{"formula": "(-111) surface of monoclinic HfO₂, originally clean, then dosed with 0.8 HBr per nm²", "case": "recoil ejection of OH from the surface, single 7.527 eV recoil event, entire OH fragment knocked perpendicularly away from the surface, initially held by 2 O–Hf bonds with its O atom 1.11 Å lower than the highest atom, lateral cell area 1.31 nm², 0 K", "xc": "r²SCAN molecular dynamics", "Δz of OH at 5.97 fs [Å]": 0.54, "Δz of OH at 12.69 fs [Å]": 1.06, "Δz of OH at 20.54 fs [Å]": 1.57, "Δz of OH at 29.46 fs [Å]": 2.04, "Δz of OH at 41.46 fs [Å]": 2.56, "Δz of OH at 54.62 fs [Å]": 3.04}